[r2SCAN meta-GGA] 1T-PdSe2, -2% uniaxial strain along [0001]: lowest optical phonon at the zone centre (negative if imaginary) = 129.1 cm⁻¹